r2SCAN+U run on Rb2Np(PO4)2 [P-3] finished: volume magnetization μ0M = 0.15 T
r2SCAN+rVV10 shifted to the HSE06 gap run on C16H6AuCuF10N2 [P1] finished: 589 nm refractive index along an indicatrix axis inclined at 24° to a = 1.64, 589 nm refractive index along an indicatrix axis inclined at 47° to b = 1.86, 589 nm refractive index along an indicatrix axis inclined at 44° to b = 2.02
r²SCAN run on Cu2O2F [I4/mmm] finished: ΔHf = -0.86 eV per atom
r²SCAN run on BaPt2SnSb [P2_1/m] finished: ΔHf = -0.88 eV per atom
r2SCAN+U run on Na2BiPuO6 [R3] finished: absolute value of the spin moment μS at the Pu site (SOC included) = 1.26 μB
r2SCAN+U+rVV10 run on TlCoBr4 [P-1] finished: DOS at EF = 0.092 per eV per atom
r2SCAN+rVV10 run on PbIBr2 [C2/m] finished: valence-band density-of-states effective mass = 5.6 mₑ, VB effective density of states at 300 K = 3.3e+20 cm^-3, E(VB) − E(VB−1) = 0.33 eV
r2SCAN shifted to the HSE06 gap run on Cs2NbOF5 [I4mm] finished: direct absorption onset at α = 1 μm⁻¹ = 6.49 eV, calculated offset of the absorption onset above the band gap = 0.09 eV, direct absorption onset at α = 10 μm⁻¹ = 7.48 eV, direct contribution to the absorption coefficient at 589 nm = 0.00 per μm, photovoltaic efficiency limit of a 0.5 μm film from direct optical transitions = 0.0 %